Computed values

Crystal & Symmetry & System & Theory & Remark & Result \\
\hline
AlPd₃ & P4/mbm & gallium-for-aluminum substitution, substituted fraction x = 1/8 & BEEF-vdW & - & mean density of states in a window of roughly ±0.4 eV centred on EF 0.575 states/eV per atom \\
Pt16Au2Ag9 & C2/m & far pair & DFT-r2SCAN & - & mean density of states in a window of roughly ±0.4 eV centred on EF 0.859 states/eV per atom; pair interaction energy E_int (negative values indicate attraction) -0.012 eV \\
Al₂Mn₂LaC & P4/mmm & neutral interstitial aluminum, 24-atom simulation cell, with respect to the elemental phases & DFT (LDA) & doubtful: it includes the strain energy of another functional's geometry & ΔEf 2.02 eV \\
γ′-trinickel aluminide & - & lithium-for-nickel substitution, substituted fraction x = 1/24 & PBEsol+DMFT & - & long-time d-shell moment in the paramagnet (maximum over sites) 0.187 μB; largest instantaneous d-shell magnetic moment 1.009 μB \\
IrCeGe₃ (1 0 0) & I4mm & 8.7-Å-thick slab & DFT-r2SCAN & - & E_vac − EF 4.18 eV \\
Ni₃PtCo₂ (0001) & R3̄m & 6.2-Å-thick slab & PBEsol+DMFT & - & long-time d-shell moment in the paramagnet (maximum over sites) 1.464 μB; largest instantaneous d-shell magnetic moment 1.836 μB; quasiparticle mass renormalisation 3.343 \\
VHf₂C₃ (101̄0) & P3̄m1 & 8.2-Å-thick slab & PET-OMat-S (machine-learned potential) & - & γ_surf 2.49 J/m² \\
Sr3Mg9Zn2 & Immm & neutral Sr vacancy (17-fold site), 42-atom cell & r2SCAN+D3(BJ)+SOC & - & mean density of states in a window of roughly ±0.4 eV centred on EF 0.509 states/eV per atom \\
CoMo₂Ti₃ & P4/mmm & - & DFT-PBEsol & - & mean density of states in a window of roughly ±0.4 eV centred on EF 1.085 states/eV per atom; spin polarization near the Fermi level -0.76 %; largest on-site spin moment 0.384 μB \\
Sr3CaS4 & P4/mmm & (110) surface, 11.8 Å film & DFT-PBEsol & - & ionisation energy 4.60 eV \\
InAl3Sb4 & P-4m2 & Sn substituting for Sb (next to 4 Al), 1 in 16 & DFT-r2SCAN & - & a-axis length 4.416 Å; lattice constant c 12.65 Å; doped-site bond distance d_avg, averaged over the 4 nearest neighbours 2.674 Å; volume change per atom 0.160 % \\
Sc₆O₅ & C2/m & - & DFT-r2SCAN & - & a-axis length 5.472 Å; lattice parameter b 9.442 Å; lattice constant c 5.462 Å \\
RuCoNi & I4mm & Pt substituting for Ni, 1 in 9 & DFT-PBEsol & - & mean density of states in a window of roughly ±0.4 eV centred on EF 1.435 states/eV per atom; spin polarization near the Fermi level -6.36 %; M_tot per cell 10.51 μB; largest on-site spin moment 0.960 μB \\
ZrTi4Mn & C2/m & (010) surface, 8.9 Å film & DFT-HSE06 & doubtful: it includes the strain energy of another functional's geometry & γ_surf 2.16 J/m² \\
Ca2YAu3 & Cmmm & neutral Au-on-Y antisite, 24-atom cell, from the pure elements & PET-MAD-S 1.6 (machine-learned potential) & - & ΔEf 0.28 eV \\
WMoCo₁₀Si₈ & I4/mmm & - & DFT-PBEsol & - & net magnetic moment μ 0.24 μB per atom \\